PBEsol (partly with r2SCAN force constants) + T-matrix and Boltzmann transport gives a tantalum-on-gallium substitution in ZnInGaO₄ (indium gallium zinc oxide) [R3m, No. 160] (ordered structure, +2 charge state, defect concentration 1×10²⁰ cm⁻³, electron-phonon scattering neglected) (remark: the same calculation in r2SCAN missed its lab check on dopants that give free carriers; the real, disordered material conducts heat much less well) a mean phonon-defect scattering rate τ⁻¹ at 0.5 THz from the mass perturbation VM alone of 0.016 ns⁻¹, a mean phonon-defect scattering rate τ⁻¹ at 1 THz from the mass perturbation VM alone of 0.29 ns⁻¹, a mean phonon-defect scattering rate τ⁻¹ at 1.5 THz from the mass perturbation VM alone of 1.9 ns⁻¹, a mean phonon-defect scattering rate τ⁻¹ at 2 THz from the mass perturbation VM alone of 7.8 ns⁻¹, a mean phonon-defect scattering rate τ⁻¹ at 3 THz from the mass perturbation VM alone of 22 ns⁻¹ and a mean phonon-defect scattering rate τ⁻¹ at 4 THz from the mass perturbation VM alone of 41 ns⁻¹.
r2SCAN+rVV10 on rev-vdW-DF2 geometries predicts that an ordered monolayer of the aminosilane C16H37NSi (O-H* + R-SiMe2(NMe2) → O-SiMe2R* + HNMe2, R = dodecyl) on (0001)-oriented alpha-quartz SiO₂ substrate with 9.7 geminal surface hydroxyls per nm² (grafting density 2.44 molecules/nm², 2 per simulation cell) (remark: not checked against measurements) has a monolayer formation energy per molecule from the uncoated substrate and the vapor (negative values favorable) of -1.32 eV.